Calculated properties

crystal  method  result
10-µm-thick 3C-C drift layer doped to 5 × 10¹⁶ cm⁻³  VASP (PBE)  reverse breakdown voltage V$_{BR}$ 425 V; E$_{max}$ at breakdown 3.65 MV/cm; E$_{th}$,h 6.28 eV
0.7-µm-thick AlIn$_3$P$_4$ layer doped at 1 × 10¹⁵ cm⁻³  VASP (mBJ)  reverse breakdown voltage V$_{BR}$ 47.8 V; electron threshold energy for impact ionization 3.37 eV
20 µm of 3C-AlGa3N4, doped to 2e15 cm⁻³  PBE bands corrected to HSE06 with PBE electron-phonon scattering, in energy-diffusion and device equations  reverse breakdown voltage V$_{BR}$ 3260 V; E$_{max}$ at breakdown 2.03 MV/cm
0.6 µm thick GaAs layer with a doping concentration of 3 × 10¹⁶ cm⁻³  VASP (mBJ)  reverse breakdown voltage V$_{BR}$ 20.8 V; log10 of the tunneling current density at breakdown -17.7 A/cm²; electron drift velocity under breakdown conditions 0.510 10⁷ cm/s; electric field at α$_p$ = 10⁴ cm⁻¹ 0.341 MV/cm
20 µm of 4H-BP, doped to 7e15 cm⁻³  PBE bands corrected to HSE06 with PBE electron-phonon scattering, in energy-diffusion and device equations  reverse breakdown voltage V$_{BR}$ 481 V; E$_{max}$ at breakdown 1.12 MV/cm
0.9 µm of Ga2AsP, doped to 1e15 cm⁻³  VASP (mBJ)  reverse breakdown voltage V$_{BR}$ 42.8 V; electron threshold energy for impact ionization 3.16 eV
20 um 2H-Al$_3$InN$_4$ with 4E15/cm3 doping  VASP (mBJ)  reverse breakdown voltage V$_{BR}$ 6610 V; E$_{max}$ at breakdown 4.09 MV/cm; log10 of the tunneling current density at breakdown -3.83 A/cm²; electric field for an electron ionisation coefficient of 10⁴ cm⁻¹ 5.01 MV/cm; electron drift velocity under breakdown conditions 0.744 10⁷ cm/s
2H-AlGaN$_2$ layer (10 µm, 2.9e16 cm⁻³ doping)  PBE bands corrected to HSE06 with PBE electron-phonon scattering, in energy-diffusion and device equations  reverse breakdown voltage V$_{BR}$ 1420 V; E$_{max}$ at breakdown 4.13 MV/cm
ZB-SiC of thickness 10 µm with 1 × 10¹⁶ dopants per cm³  VASP (mBJ)  reverse breakdown voltage V$_{BR}$ 619 V; electron drift velocity under breakdown conditions 1.28 10⁷ cm/s; E$_{th}$,h 3.68 eV
0.65-µm-thick AlP layer doped at 1 × 10¹⁵ cm⁻³  VASP (PBE)  reverse breakdown voltage V$_{BR}$ 39.5 V; electron threshold energy for impact ionization 3.20 eV
10 um 3C-BN with 8E15/cm3 doping  VASP (PBE)  reverse breakdown voltage V$_{BR}$ 3130 V; electron drift velocity under breakdown conditions 1.58 10⁷ cm/s; E$_{th}$,h 6.45 eV
2H-AlN layer (7 µm, 1e16 cm⁻³ doping)  VASP (PBE)  reverse breakdown voltage V$_{BR}$ 3390 V; E$_{max}$ at breakdown 5.60 MV/cm; log10 of the tunneling current density at breakdown -5.44 A/cm²; electron drift velocity under breakdown conditions 0.858 10⁷ cm/s
1.55-µm-thick Al$_3$GaSb$_4$ layer doped at 1 × 10¹⁵ cm⁻³  diode avalanche simulation with ionisation coefficients from HSE06-matched PBE bands and PBE phonons  reverse breakdown voltage V$_{BR}$ 40.0 V
1.4-µm-thick Al$_2$Ga$_2$As$_3$P layer doped at 1 × 10¹⁵ cm⁻³  VASP (PBE)  reverse breakdown voltage V$_{BR}$ 52.3 V; log10 of the tunneling current density at breakdown -16 A/cm²; electron threshold energy for impact ionization 2.55 eV
0.5-µm-thick AlIn$_3$As$_3$P layer doped at 1 × 10¹⁵ cm⁻³  diode avalanche simulation with ionisation coefficients from HSE06-matched PBE bands and PBE phonons  reverse breakdown voltage V$_{BR}$ 22.6 V
ZB-AlGaN$_2$ of thickness 20 µm with 1.4 × 10¹⁶ dopants per cm³  Quantum ESPRESSO (PBE)  reverse breakdown voltage V$_{BR}$ 1130 V; E$_{max}$ at breakdown 2.56 MV/cm; log10 of the tunneling current density at breakdown -5.95 A/cm²; electric field for an electron ionisation coefficient of 10⁴ cm⁻¹ 3.22 MV/cm
1-µm-thick AlGaAs$_2$ layer doped at 1 × 10¹⁵ cm⁻³  VASP (PBE)  reverse breakdown voltage V$_{BR}$ 33.0 V; log10 of the tunneling current density at breakdown -9.02 A/cm²; electric field at α$_p$ = 10⁴ cm⁻¹ 0.347 MV/cm
10 µm of 2H-GaN, doped to 5e15 cm⁻³  VASP (PBE)  reverse breakdown voltage V$_{BR}$ 1360 V; log10 of the tunneling current density at breakdown -2.50 A/cm²; E$_{th}$,h 3.05 eV
1.5-µm-thick Al$_3$InP$_4$ layer doped at 2 × 10¹⁵ cm⁻³  VASP (mBJ)  reverse breakdown voltage V$_{BR}$ 104 V; electron drift velocity under breakdown conditions 0.629 10⁷ cm/s
1.06 µm thick InP layer with a doping concentration of 1.5 × 10¹⁶ cm⁻³  VASP (mBJ)  reverse breakdown voltage V$_{BR}$ 51.3 V; log10 of the tunneling current density at breakdown -15.5 A/cm²; electron threshold energy for impact ionization 3.29 eV; electron drift velocity under breakdown conditions 0.545 10⁷ cm/s; electric field at α$_p$ = 10⁴ cm⁻¹ 0.437 MV/cm
0.5-µm-thick AlIn$_3$AsP$_3$ layer doped at 1 × 10¹⁵ cm⁻³  VASP (PBE)  reverse breakdown voltage V$_{BR}$ 25.0 V; log10 of the tunneling current density at breakdown -1.50 A/cm²; electron threshold energy for impact ionization 2.74 eV; electron drift velocity under breakdown conditions 0.575 10⁷ cm/s
10 µm of 3C-AlN, doped to 4e16 cm⁻³  Quantum ESPRESSO (PBE)  reverse breakdown voltage V$_{BR}$ 789 V; log10 of the tunneling current density at breakdown -9.45 A/cm²; electron drift velocity under breakdown conditions 0.924 10⁷ cm/s; E$_{th}$,h 3.92 eV
10 um 3C-Al$_3$GaN$_4$ with 2E15/cm3 doping  VASP (PBE)  reverse breakdown voltage V$_{BR}$ 2320 V; log10 of the tunneling current density at breakdown -10.5 A/cm²; electric field for an electron ionisation coefficient of 10⁴ cm⁻¹ 3.57 MV/cm; electron drift velocity under breakdown conditions 1.10 10⁷ cm/s; E$_{th}$,h 4.02 eV
10 um 2H-GaP with 6E15/cm3 doping  VASP (PBE)  reverse breakdown voltage V$_{BR}$ 149 V; E$_{max}$ at breakdown 0.535 MV/cm; electric field for an electron ionisation coefficient of 10⁴ cm⁻¹ 0.543 MV/cm; electron drift velocity under breakdown conditions 0.621 10⁷ cm/s